## Ru(0001), with a quarter layer of O in hcp hollows (2×2), C atom (bonded to 3 H and C) of intact adsorbed Pt(MeCp)Me3, coverage 0.99 per nm²
PBEsol ΔSCF on r2SCAN+rVV10 geometries results
remark: its lab check passed, but had no case like this; partly dissociated, with a bond stretched by over 18%
C 1s core-level binding energy relative to E$_{F}$ (calibrated against one experimental peak): 284.90 eV

## body-centered cubic Ta, Zn$_\text{Ta}$
PBEsol results
remark: this method missed its lab check
one third of the trace of the isotropic elastic dipole tensor, Tr(P)/3 (positive if the defect expands the lattice): -4.1 eV